Computed values

[EAM (force field)] L10 CoPd: maximum phonon frequency at Γ (simulation cell) = 262.3 cm⁻¹
[DFT-PBEsol] orthorhombic Bi2O2S (bismuth oxysulphide) in #58, under an applied pressure of 4 GPa: maximum phonon frequency at Γ (simulation cell) = 536.5 cm⁻¹
[DFT-HSE06] monoclinic InAl2GaBAs5 in #8: maximum phonon frequency at Γ (simulation cell) = 604.1 cm⁻¹, formation energy referenced to the Imm2 phases of InAl2B2As5 and InAl2Ga2As5 = 18.09 meV atom⁻¹
[DFT-r2SCAN] monoclinic strontium calcium hafnium oxide (SrCaHf3O8) in #8: maximum phonon frequency at Γ (simulation cell) = 661.4 cm⁻¹, formation energy referenced to the C2/m phases of Ca2Hf3O8 and Sr2Hf3O8 = 4.573 meV atom⁻¹
[HISS+SOC] tetragonal La2O2BrI in #99: maximum phonon frequency at Γ (simulation cell) = 545.5 cm⁻¹
[PET-OMAD-S (machine-learned potential)] monoclinic MgV2S5O in #8: maximum phonon frequency at Γ (simulation cell) = 563.6 cm⁻¹
[CHGNet 0.3.0 (machine-learned potential)] monoclinic magnesium cadmium sulfide (Mg5CdS6) in #8: maximum phonon frequency at Γ (simulation cell) = 276.3 cm⁻¹, formation energy referenced to the F-43m phases of CdS and MgS = 4.316 meV atom⁻¹
[DFT-HSE06] orthorhombic SrCdOTe in #36: maximum phonon frequency at Γ (simulation cell) = 447.4 cm⁻¹
[PET-OMAD-S (machine-learned potential)] ScRhZn2Cd2 in Imm2: maximum phonon frequency at Γ (simulation cell) = 319.1 cm⁻¹
[DFT-r2SCAN] triclinic CuAgCd2Ga2Se6 in #1: maximum phonon frequency at Γ (simulation cell) = 266.3 cm⁻¹, formation energy referenced to the Cm phases of AgCdGaSe3 and CuCdGaSe3 = 5.329 meV atom⁻¹
[SevenNet-0 (machine-learned potential)] orthorhombic rubidium thallium copper iodide (RbTlCu2I4) in #23: maximum phonon frequency at Γ (simulation cell) = 246.2 cm⁻¹
[r²SCAN+D3(BJ)] triclinic N4I3BrCl4 in #2 (remark: doubtful: the cell may not be fully relaxed): maximum phonon frequency at Γ (simulation cell) = 2403 cm⁻¹
[DFT-PBEsol] orthorhombic In3Al2P3Sb2 in #44: maximum phonon frequency at Γ (simulation cell) = 402.8 cm⁻¹
[r²SCAN+D3(BJ)] tetragonal Ca2ClFAt2 in #115: maximum phonon frequency at Γ (simulation cell) = 296.6 cm⁻¹
[optB88-vdW] TiPdPtTe3Se3 in R3: maximum phonon frequency at Γ (simulation cell) = 244.2 cm⁻¹
[SG4] cubic antiperovskite Sr3GeO in Pm-3m: maximum phonon frequency at Γ (simulation cell) = 356.1 cm⁻¹